Crystal  Symmetry  Case  Theory  Remark  Result
AlB2-type HfB2  P6/mmm  (11-20) surface, 9.4 Å film  PBEsol  -  avg. NN distance rNN 2.000 Å; slab thickness between the outermost nuclei 7.932 Å; minimum interatomic distance 1.727 Å
rhombohedral AgInAsI  R3m  (11-20) facet, 8.6 Å thin film  LDA  -  avg. NN distance rNN 2.571 Å; slab thickness between the outermost nuclei 7.169 Å; minimum interatomic distance 2.469 Å
hexagonal BAs  P6_3/mmc  two-dimensional (2D) nanosheet, 3 ML  rev-vdW-DF2  -  avg. NN distance rNN 1.956 Å; mean interlayer d-spacing 3.697 Å
monoclinic La3LuO6  Cm  (010) facet, 5.8 Å thin film  r2SCAN  doubtful: the cell's symmetry or starting geometry may have kept it from a lower structure  avg. NN distance rNN 2.232 Å; slab thickness between the outermost nuclei 4.456 Å; minimum interatomic distance 2.033 Å
MgAl2  -  (11-20) slab, around 7 Å thick, {110} surface in the parent cubic setting, substitutional Cd on the outermost Al sites  LDA  -  avg. NN distance rNN 2.868 Å; vertical distance between the top and bottom atoms 6.370 Å; nearest-neighbor distance between a substituted site and the rest of the film 2.871 Å
trigonal Te  P3_121  (0001) facet, 10.0 Å thin film  PBE  -  avg. NN distance rNN 2.807 Å; slab thickness between the outermost nuclei 7.129 Å; minimum interatomic distance 2.724 Å
rock-salt ZrN  -  (001) facet, 20.5 Å thin film  r2SCAN  -  avg. NN distance rNN 2.254 Å; slab thickness between the outermost nuclei 18.43 Å; minimum interatomic distance 2.143 Å
half-Heusler CePdBi  -  (110) facet, 12.1 Å thin film  PBE  -  avg. NN distance rNN 2.886 Å; slab thickness between the outermost nuclei 9.940 Å; minimum interatomic distance 2.768 Å
orthorhombic CoNiCu  Imm2  (100) facet, 4.9 Å thin film  PBEsol  -  avg. NN distance rNN 2.364 Å; slab thickness between the outermost nuclei 3.819 Å; minimum interatomic distance 2.309 Å
orthorhombic Pd2Ni3  Immm  (001) facet, 6.6 Å thin film  PBEsol  -  avg. NN distance rNN 2.454 Å; slab thickness between the outermost nuclei 4.989 Å; minimum interatomic distance 2.393 Å
orthorhombic TiSiO4  Imm2  (110) facet, 14.6 Å thin film  PBEsol  -  avg. NN distance rNN 1.658 Å; slab thickness between the outermost nuclei 14.27 Å; minimum interatomic distance 1.544 Å
rhombohedral BiAs  R3m  (11-20) facet, 16.7 Å thin film  PBEsol  -  avg. NN distance rNN 2.775 Å; slab thickness between the outermost nuclei 14.81 Å; minimum interatomic distance 2.742 Å
orthorhombic NiSb2  Pnnm  (100) facet, 10.4 Å thin film  PBE  -  avg. NN distance rNN 2.502 Å; slab thickness between the outermost nuclei 9.972 Å; minimum interatomic distance 2.456 Å
orthorhombic TaNbSb2  Imm2  (010) facet, 5.6 Å thin film  PBEsol  -  avg. NN distance rNN 2.790 Å; slab thickness between the outermost nuclei 4.811 Å; minimum interatomic distance 2.675 Å
InGaAlSb3  Imm2  (010) surface, 4.4 Å film  PBEsol  -  avg. NN distance rNN 2.650 Å; slab thickness between the outermost nuclei 3.670 Å; minimum interatomic distance 2.604 Å
orthorhombic Co2Si  Pnma  (100) facet, 9.6 Å thin film  PBEsol  -  avg. NN distance rNN 2.276 Å; slab thickness between the outermost nuclei 8.766 Å; minimum interatomic distance 2.216 Å
NbWS2Te2  Cm  sheet, 2 layers  r²SCAN+D3(BJ)  -  avg. NN distance rNN 2.525 Å; vertical distance between the top and bottom atoms 9.830 Å; mean interlayer d-spacing 6.447 Å
orthorhombic BiF3  -  (010) facet, 10.8 Å thin film  PBEsol  -  avg. NN distance rNN 2.277 Å; slab thickness between the outermost nuclei 9.835 Å; minimum interatomic distance 2.237 Å
orthorhombic TiVO4  Cmmm  (100) facet, 9.6 Å thin film  LDA  -  avg. NN distance rNN 1.835 Å; slab thickness between the outermost nuclei 8.820 Å; minimum interatomic distance 1.750 Å
orthorhombic CdIn  Cmmm  (010) facet, 11.8 Å thin film  PBE  -  avg. NN distance rNN 3.227 Å; slab thickness between the outermost nuclei 9.812 Å; minimum interatomic distance 3.207 Å
monoclinic GeSiN2O  P2_1  (001) facet, 4.8 Å thin film  PBEsol  -  avg. NN distance rNN 1.705 Å; slab thickness between the outermost nuclei 2.904 Å; minimum interatomic distance 1.682 Å
orthorhombic VGeO4  Cmmm  (010) facet, 12.9 Å thin film  PBE  -  avg. NN distance rNN 1.871 Å; slab thickness between the outermost nuclei 12.17 Å; minimum interatomic distance 1.794 Å
trigonal FeCo2  P-3m1  (0001) facet, 18.2 Å thin film  PBEsol  -  avg. NN distance rNN 2.448 Å; slab thickness between the outermost nuclei 16.12 Å; minimum interatomic distance 2.438 Å
rhombohedral GeSb2Se2Te2  R3m  two-dimensional (2D) nanosheet, number of layers: 1  rev-vdW-DF2  -  avg. NN distance rNN 2.872 Å; vertical distance between the top and bottom atoms 10.97 Å; lattice parameter a 4.112 Å
LaBiAl2O6  I-42m  (100) surface, 5.4 Å film  PBE  -  avg. NN distance rNN 1.925 Å; slab thickness between the outermost nuclei 4.455 Å; minimum interatomic distance 1.770 Å
trigonal GaAlNP  P3m1  (11-20) facet, 6.9 Å thin film  LDA  -  avg. NN distance rNN 1.999 Å; slab thickness between the outermost nuclei 6.353 Å; minimum interatomic distance 1.771 Å
orthorhombic Hf2PbSi  Pmn2_1  (100) facet, 4.0 Å thin film  PBE  -  avg. NN distance rNN 2.770 Å; slab thickness between the outermost nuclei 3.775 Å; minimum interatomic distance 2.711 Å
monoclinic In3GaSe3S  Pm  two-dimensional (2D) nanosheet, 2 ML  PBE+D3(BJ)  -  avg. NN distance rNN 2.540 Å; vertical distance between the top and bottom atoms 13.48 Å; mean interlayer d-spacing 8.198 Å
monoclinic Ge7C  Cm  (010) facet, 3.8 Å thin film  PBEsol  -  avg. NN distance rNN 2.160 Å; slab thickness between the outermost nuclei 3.380 Å; minimum interatomic distance 1.880 Å
GaAl2PAs2  P3m1  (11-20) surface, 7.9 Å film  PBEsol  -  avg. NN distance rNN 2.387 Å; slab thickness between the outermost nuclei 6.561 Å; minimum interatomic distance 2.321 Å
MoSeTe  R3m  sheet, 4 layers  PBE+D3(BJ)  -  avg. NN distance rNN 2.594 Å; vertical distance between the top and bottom atoms 23.11 Å; mean interlayer d-spacing 6.541 Å
rhombohedral InGaN2  R3m  (11-20) facet, 5.1 Å thin film  PBE  -  avg. NN distance rNN 1.952 Å; slab thickness between the outermost nuclei 3.697 Å; minimum interatomic distance 1.869 Å